First-principles data

According to HSE06-D3//r2SCAN+rVV10, EtSH adsorbed on α-quartz SiO2(0001) with 9.7 geminal silanols per nm² (coverage 0.70 per nm², intact) (remark: the same calculation in r2SCAN+rVV10 missed its lab check) has an adsorption energy (negative if bound) of -0.44 eV.

At the r2SCAN+rVV10 level, SiH2(NMe2)2 adsorbed on Si(100)-(2×1), with one H on each dimer atom (coverage 0.85 per nm², intact) (remark: not checked against measurements) shows an adsorption energy (negative if bound) of -0.49 eV.